Y2IrAl8 (P4/mmm), Mössbauer hyperfine parameters of 193Ir | r²SCAN | Ir isomer shift relative to Ir metal 0.70 mm/s
FeCr2IrO8 (Cmmm), Mössbauer hyperfine parameters of 193Ir | r²SCAN | Ir isomer shift relative to Ir metal -0.07 mm/s
HfRh2Ir (P4/mmm), Mössbauer hyperfine parameters of 193Ir | r²SCAN | Ir isomer shift relative to Ir metal 0.93 mm/s
V6RhIr (Pm-3), Mössbauer hyperfine parameters of 193Ir | r²SCAN | Ir isomer shift relative to Ir metal 2.42 mm/s | quadrupolar splitting for Ir 0.00 mm/s
K2Ir3O9 (I23), Mössbauer hyperfine parameters of 193Ir | r²SCAN | Ir isomer shift relative to Ir metal 0.29 mm/s
Mn2FeIrP2 (Pmc21), 193Ir Mössbauer spectrum | r²SCAN | Ir isomer shift relative to Ir metal -0.13 mm/s
Ca2Ir3Ge (R-3m), Mössbauer hyperfine parameters of 193Ir | r²SCAN | Ir isomer shift relative to Ir metal 0.49 mm/s
NaIr(SO4)2 (C2/m), Mössbauer hyperfine parameters of 193Ir | r²SCAN | Ir isomer shift relative to Ir metal -2.84 mm/s